Computed values

Calculations on CaPd2Sb2 [I4/mmm] with r²SCAN yield a principal EFG component Vzz at the Ca site of -0.30 ×10²¹ V/m², an EFG asymmetry parameter η at the Ca site of 0.00, a Ca NQCC (absolute value) of 0.296 MHz, a highest zero-field quadrupole resonance frequency of the Ca nuclei of 0.063 MHz, a principal EFG component Vzz at the Pd site of 0.93 ×10²¹ V/m² and an EFG asymmetry parameter η at the Pd site of 0.00.
With r2SCAN+U+rVV10, we obtain for tungsten sulfide tetrachloride (WSCl4) [P-1, No. 2] a principal EFG component Vzz at the W site of 13.4 ×10²¹ V/m², an EFG asymmetry parameter η at the W site of 0.63, a principal EFG component Vzz at the S site of -5.41 ×10²¹ V/m², an EFG asymmetry parameter η at the S site of 0.48, a S NQCC (absolute value) of 9.09 MHz and a highest zero-field quadrupole resonance frequency of the S nuclei of 4.71 MHz.
Calculations on Ta3RuSe8 [Imm2, No. 44] with r2SCAN+rVV10 yield a principal EFG component Vzz at the Ru site of -2.74 ×10²¹ V/m², an EFG asymmetry parameter η at the Ru site of 0.76, a Ru NQCC (absolute value) of 30.5 MHz and a highest zero-field quadrupole resonance frequency of the Ru nuclei of 8.39 MHz.
Calculations on Sr2InSn2 [C2/m] with r²SCAN yield a principal EFG component Vzz at the In site of -2.83 ×10²¹ V/m², an EFG asymmetry parameter η at the In site of 0.77, an In NQCC (absolute value) of 52.7 MHz and a highest zero-field quadrupole resonance frequency of the In nuclei of 8.35 MHz.
Calculations on Ag5La2Cl12 [P-1, No. 2] with r2SCAN+rVV10 yield a principal EFG component Vzz at the La site of -8.18 ×10²¹ V/m², an EFG asymmetry parameter η at the La site of 0.43, a La NQCC (absolute value) of 40.7 MHz and a highest zero-field quadrupole resonance frequency of the La nuclei of 8.56 MHz.
With r²SCAN, we obtain for AlIr2YB [Cmcm, No. 63] a principal EFG component Vzz at the Y site of -1.54 ×10²¹ V/m², an EFG asymmetry parameter η at the Y site of 0.44, a principal EFG component Vzz at the Al site of 2.33 ×10²¹ V/m², an EFG asymmetry parameter η at the Al site of 0.27, an Al NQCC (absolute value) of 8.25 MHz and a highest zero-field quadrupole resonance frequency of the Al nuclei of 2.44 MHz.
With r2SCAN+rVV10, we obtain for C10H8Br2Cl2CuN2 [P21/c, No. 14] a principal EFG component Vzz at the N site of -5.53 ×10²¹ V/m², an EFG asymmetry parameter η at the N site of 0.14, a N NQCC (absolute value) of 2.73 MHz, a highest zero-field quadrupole resonance frequency of the N nuclei of 2.14 MHz, a principal EFG component Vzz at the Cu site of -8.83 ×10²¹ V/m² and an EFG asymmetry parameter η at the Cu site of 0.06.
Calculations on Nb4LaS8 [C2/m, No. 12] with r²SCAN yield a principal EFG component Vzz at the La site of -20.8 ×10²¹ V/m², an EFG asymmetry parameter η at the La site of 0.30, a La NQCC (absolute value) of 104 MHz and a highest zero-field quadrupole resonance frequency of the La nuclei of 22.0 MHz.